Task: estimate the LDA on r²SCAN+rVV10 geometries result for a substrate-free ZrO$_{2}$ film 4 cation layers thick, cut parallel to the (100) plane of the monoclinic P21/c crystal (bare) (remark: not checked against measurements).
Answer: surface energy (mean of both faces) 1.81 J/m2, energy relative to the bulk monoclinic (P21/c) phase 782.6 meV per cation and magnitude of the difference between its faces' vacuum levels 0.02 eV

Q: What does LDA on r²SCAN+rVV10 geometries give for a free-standing (100) slab of tetragonal (P42/nmc) HfO$_{2}$ with 8 cation layers (indexed on a 3.6 × 3.6 × 5.2 Å cell, with 1 × (3 O replaced by 2 N) on each face per 37 Å² cell) (remark: not checked against measurements; it may have no barrier to the lower form; only metastable)?
A: The surface energy (mean of both faces, relative to the crystal and free NH3 and H2O at 0 K) is 3.68 J/m2, the energy relative to the bulk monoclinic (P21/c) phase and free NH3 and H2O at 0 K is 1170.6 meV per cation and the magnitude of the difference between its faces' vacuum levels is 0.00 eV.

Task: estimate the RPBE//rev-vdW-DF2 result for the (110) surface of titanium silicide TiSi [Pnma] (outer planes as cut: Ti/Ti/Si/Si at depths of 0.0/0.5/0.9/1.2 Å, axes: 6.5 × 3.6 × 5.0 Å) (remark: not checked against measurements).
Answer: surface energy (at mid-range chemical potentials) 2.12 J/m2

Task: estimate the r²SCAN on r²SCAN+rVV10 geometries result for I41/amd TiO$_{2}$ (anatase) as a freestanding (001) slab 6 cation layers thick (2×2 cell, with 8 H2O taken up on each face per 57 Å² cell) (remark: the same calculation in r2SCAN+rVV10 missed its lab check).
Answer: surface energy (mean of both faces, relative to the crystal and free H2O at 0 K) -0.83 J/m2 and energy change from the bare film (per H2O taken up, negative if favorable) -0.894 eV

Q: What does LDA on r²SCAN+rVV10 geometries give for an unsupported (011) nanosheet comprising 5 cationic layers of antipolar Pbca-Hf$_{0.5}$Zr$_{0.5}$O$_{2}$ (indexed on a 10.0 × 5.2 × 5.1 Å cell, Hf and Zr in alternate planes, bare) (remark: not checked against measurements; it may have no barrier to the lower form; only metastable)?
A: The surface energy (mean of both faces) is 1.98 J/m2, the energy relative to the bulk monoclinic (P21/c) phase is 928.9 meV per cation and the magnitude of the difference between its faces' vacuum levels is 0.53 eV.

Q: What does r²SCAN+rVV10 give for a free-standing (100) film of 6 cation layers cut from cubic (fluorite, Fm-3m) CeO2 (with 4 H2O taken up on each face per 29 Å² cell) (remark: this method missed its lab check)?
A: The surface energy (mean of both faces, relative to the crystal and free H2O at 0 K) is -0.81 J/m2 and the energy change from the bare film (per H2O taken up, negative if favorable) is -1.256 eV.

Q: What does r²SCAN on r²SCAN+rVV10 geometries give for a free-standing (001) film of 6 cation layers cut from β (C2/m) Ga2O3 (indexed on a 12.2 × 3.0 × 5.8 Å cell, 2×1 cell, with 2 HCl taken up on each face per 37 Å² cell) (remark: not checked against measurements)?
A: The surface energy (mean of both faces, relative to the crystal and free HCl at 0 K) is -0.39 J/m2, the energy relative to the bulk β (C2/m) phase and free HCl at 0 K is -76.3 meV per cation and the energy change from the bare film (per HCl taken up, negative if favorable) is -2.334 eV.

Q: What does rev-vdW-DF2 give for the (110) surface of tungsten silicide WSi$_{2}$ [I4/mmm] (axes: 3.2 × 3.2 × 7.9 Å) (remark: not checked against measurements)?
A: The surface energy is 2.53 J/m2.

Q: What does DFT (PBEsol) give for the (501) surface of RuAl [Pm-3m] (unreconstructed, vicinal to Al-ended (100), second lowest-energy edge termination in PBEsol at midway chemical potentials, whose least coordinated atom is Al with 8 neighbours, with 0.5 fewer Al atoms per period than the crystal and its terraces would have) (remark: not checked against measurements)?
A: The surface energy (chemical potentials midway between the pure elements' limits) is 1.75 J/m2.

Task: estimate the optB88-vdW//rev-vdW-DF2 result for the (201) surface of RhSi [Pnma] (outer planes as cut: Rh/Si/Si/Rh at depths of 0.0/0.3/0.7/1.1 Å, axes: 5.6 × 3.1 × 6.4 Å) (remark: not checked against measurements).
Answer: surface energy 2.27 J/m2

Q: What does RPBE//rev-vdW-DF2 give for the (110) surface of hafnium silicide HfSi [Pnma] (outer planes as cut: Hf/Si/Si/Hf at depths of 0.0/0.4/0.7/1.2 Å, axes: 6.9 × 3.8 × 5.2 Å) (remark: not checked against measurements)?
A: The surface energy is 1.62 J/m2.